DFT results

## trigonal Cd₃STe₂ (P3̄m1, No. 164)
optB88-vdW results
remark: doubtful: it includes the strain energy of another functional's geometry
formation energy: -0.36 eV per atom

## CdZnSn4O10 (Amm2), -1% biaxial strain in the (010) plane
HSE06@PBE results
theoretical band gap: 2.39 eV

## hexagonal PbZr₂O₃ (P6̄m2, No. 187)
PBEsol results
density of states within about 0.2 eV of the Fermi level: 0.550 states/eV per atom

## hexagonal H₄NF (P6₃mc, No. 186)
HSE06@PBE results
theoretical band gap: 7.96 eV

## HgSnCO (R3m), +5.4% shear strain between [1-100] and [0001]
PBE+D3 results
remark: without LO-TO splitting
highest zone-center phonon frequency: 590 cm⁻¹

## monoclinic AlGa₂As₃ (Cm, No. 8)
PET-OMAD-S (machine-learned potential) results
formation energy: -0.35 eV per atom

## Zr3Mo2N5 (R-3m)
PET-OMat-S (machine-learned potential) results
elastic constant C44: 178.8 GPa
Poisson's ratio (Hill average): 0.355
longitudinal speed of sound in a polycrystal: 6.808 km/s
transverse speed of sound in a polycrystal: 3.229 km/s
elastic Debye temperature: 482.3 K

## orthorhombic ordered RuCl₁.₅Br₁.₅ (Amm2, No. 38), uniaxial strain ∥ [100]: +3%
vdW-DF-C09 results
theoretical band gap: 0.00 eV

## NaBiSn2O6 (P4mm), at 3 GPa
PBE results
theoretical smallest direct gap: 1.825 eV

## monoclinic La₂ScYO₆ (P2₁/c, No. 14)
PBEsol results
mean electron effective mass: 1.49 electron masses

## monoclinic V₃Ta₂CN₄ (Cm, No. 8), cell parameters taken from Ta₂Nb₃CN₄
PBEsol results
density of states within about 0.2 eV of the Fermi level: 0.519 states/eV per atom

## B20 RuSi
PBEsol results
remark: without LO-TO splitting
highest zone-center phonon frequency: 447 cm⁻¹